First-principles data

A neutral Sr vacancy in Sr2HgGe in Fm-3m (32-atom cell, from the pure elements) was studied in PET-MAD-S 1.6 (machine-learned potential), where its E$_{form}$ equals 2.04 eV. Ca3Mg6SbP2As3 in P31m was studied in r²SCANh, where its enthalpy of mixing ΔH$_{mix}$ from the P3m1 end members CaMg$_{2}$PAs and CaMg$_{2}$SbAs equals 5.350 meV/atom. Within PET-OMat-S (machine-learned potential), Pb-site Li (site 2 of 5) in Pb$_{5}$Sn$_{2}$Se$_{2}$Te$_{5}$ in No. 8 (1-in-15 replacement) is found to have a substitution energy E$_{sub}$ of -0.76 eV. a Ti$_{3}$B$_{4}$(010) slab in No. 71 (8.1 Å thick layer) was studied in DFT (LDA), where its mean density of states in a window of roughly ±0.2 eV centred on E$_{F}$ equals 0.654 states/eV per atom. Within DFT (r2SCAN), Sr-site K in SrZnF$_{5}$ in No. 15 (1-in-4 replacement) is found to have a substitution energy E$_{sub}$ of 7.09 eV. The (0001) surface of Pt3Pd in P63/mmc (9.3 Å film) was studied in HISS, where its WF equals 5.80 eV. Sb substituting for Pd in MoSi2-type Ti2Pd in I4/mmm (1 in 9) was studied in OFR2 (remark: doubtful: it includes the strain energy of another functional's geometry), where its substitution energy E$_{sub}$ equals 0.69 eV. tolovkite (IrSbS) was studied in DFT (r2SCAN) (remark: doubtful), where its m$_{e}$* equals 1.04 m0. Within hybrid DFT (HSE06), Mn substituting for V in FeV2O4 in Fd-3m (1 in 8) (remark: doubtful: it includes the strain energy of another functional's geometry) is found to have a substitution energy E$_{sub}$ of 2.27 eV. Within HISS, a (001)-oriented surface of orthorhombic KMnO₄ in Pnma, orthorhombic (7.4 Å thick film) is found to have an ionisation energy of 9.39 eV. Within DFT (r2SCAN), a SnTaNbO$_{6}$(010) slab in No. 8 (7.7 Å thick layer) is found to have an ionisation energy of 6.32 eV. A neutral Ti vacancy defect (site 1 of 2) in TiTaC in No. 160 (24-atom cell, chemical potentials of the pure elements) was studied in DFT (PBEsol), where its E$_{form}$ equals 4.37 eV.